Computed values

crystal, case, method, ⁶⁹Ga quadrupole coupling constant [MHz], spin density integrated over the atom's Voronoi cell [electrons]
GaN, "N–N defect pair (N(i)–N(i)), charge +1, spin 1/2, about C1 symmetry, nucleus: Ga with 4 N at 1.93 to 1.95 Å, 2.85 Å from the atom with the most spin", PBEsol on HSE06 geometries, 15.5, 0.015